AlH3(N(CH3)3) adsorbed on Ru(0001); rev-vdW-DF2 (remark: this method missed its lab check on binding energies); harmonic free energy of adsorption at 10 Pa and 200 °C -2.81 eV; harmonic free energy of adsorption at 10 Pa and 300 °C -2.55 eV; harmonic free energy of adsorption at 10 Pa and 400 °C -2.28 eV
Al(iPr-amd)(CH3)2 adsorbed on Cu(111), iPr-amd: N,N'-diisopropylacetamidinate; r2SCAN+rVV10//rev-vdW-DF2 (remark: the same calculation in rev-vdW-DF2 missed its lab check on binding energies); harmonic free energy of adsorption at 10 Pa and 200 °C 0.20 eV; harmonic free energy of adsorption at 10 Pa and 300 °C 0.49 eV; harmonic free energy of adsorption at 10 Pa and 400 °C 0.78 eV
IrI3 adsorbed on Si-terminated IrSi(011) (axes b < a < c); RPBE//rev-vdW-DF2 (remark: the same calculation in rev-vdW-DF2 missed its lab check on binding energies); harmonic free energy of adsorption at 10 Pa and 200 °C -2.01 eV; harmonic free energy of adsorption at 10 Pa and 300 °C -1.71 eV; harmonic free energy of adsorption at 10 Pa and 400 °C -1.41 eV
(CH3)3CNH2 adsorbed on the Co(0001) surface; optB88-vdW//rev-vdW-DF2 (remark: the same calculation in rev-vdW-DF2 missed its lab check on binding energies); harmonic free energy of adsorption at 10 Pa and 200 °C 0.10 eV; harmonic free energy of adsorption at 10 Pa and 300 °C 0.36 eV; harmonic free energy of adsorption at 10 Pa and 400 °C 0.62 eV
SiHF3 adsorbed on the (131) surface of C54-phase TiSi2 with mixed Si/Ti termination (lattice parameters a < b < c); rev-vdW-DF2 (remark: this method missed its lab check on binding energies; some starts fell apart, so it may be short-lived); harmonic free energy of adsorption at 10 Pa and 200 °C -0.05 eV; harmonic free energy of adsorption at 10 Pa and 300 °C 0.20 eV; harmonic free energy of adsorption at 10 Pa and 400 °C 0.45 eV
BH2N(CH3)2 adsorbed on the W(110) surface; RPBE//rev-vdW-DF2 (remark: the same calculation in rev-vdW-DF2 missed its lab check on binding energies); harmonic free energy of adsorption at 10 Pa and 200 °C -0.24 eV; harmonic free energy of adsorption at 10 Pa and 300 °C 0.05 eV; harmonic free energy of adsorption at 10 Pa and 400 °C 0.33 eV
Al(C2H5)2(MeCp) adsorbed on Al/Sc-terminated Al3Sc(111); optB88-vdW//rev-vdW-DF2 (remark: the same calculation in rev-vdW-DF2 missed its lab check on binding energies); harmonic free energy of adsorption at 10 Pa and 200 °C -0.31 eV; harmonic free energy of adsorption at 10 Pa and 300 °C -0.01 eV; harmonic free energy of adsorption at 10 Pa and 400 °C 0.29 eV
MoOCl2 adsorbed on Si-terminated tetragonal MoSi2(112); r2SCAN+rVV10//rev-vdW-DF2 (remark: the same calculation in rev-vdW-DF2 missed its lab check on binding energies; some starts fell apart, so it may be short-lived); harmonic free energy of adsorption at 10 Pa and 200 °C -2.82 eV; harmonic free energy of adsorption at 10 Pa and 300 °C -2.52 eV; harmonic free energy of adsorption at 10 Pa and 400 °C -2.22 eV
I2* on Ni/Si-terminated NiSi(111); RPBE//rev-vdW-DF2 (remark: the same calculation in rev-vdW-DF2 missed its lab check on binding energies; some starts fell apart, so it may be short-lived); harmonic free energy of adsorption at 10 Pa and 200 °C 0.64 eV; harmonic free energy of adsorption at 10 Pa and 300 °C 0.87 eV; harmonic free energy of adsorption at 10 Pa and 400 °C 1.09 eV
Cl adatom on Si-terminated CoSi2(111); r2SCAN+rVV10//rev-vdW-DF2 (remark: the same calculation in rev-vdW-DF2 missed its lab check on binding energies); harmonic free energy of adsorption at 10 Pa and 200 °C -2.37 eV; harmonic free energy of adsorption at 10 Pa and 300 °C -2.16 eV; harmonic free energy of adsorption at 10 Pa and 400 °C -1.95 eV
Mo(110) with adsorbed AlH3(N(CH3)3); optB88-vdW//rev-vdW-DF2 (remark: the same calculation in rev-vdW-DF2 missed its lab check on binding energies; some starts fell apart, so it may be short-lived); harmonic free energy of adsorption at 10 Pa and 200 °C -2.09 eV; harmonic free energy of adsorption at 10 Pa and 300 °C -1.82 eV; harmonic free energy of adsorption at 10 Pa and 400 °C -1.56 eV
MoOI on Si-terminated Mo3Si(110); optB88-vdW//rev-vdW-DF2 (remark: the same calculation in rev-vdW-DF2 missed its lab check on binding energies); harmonic free energy of adsorption at 10 Pa and 200 °C -3.88 eV; harmonic free energy of adsorption at 10 Pa and 300 °C -3.58 eV; harmonic free energy of adsorption at 10 Pa and 400 °C -3.29 eV